First-principles data

V3WRh8 (C2/m) by PBEsol (remark: doubtful: it relaxed to a cell whose proportions differ from the given one's by over 8%) -> bulk modulus 269 GPa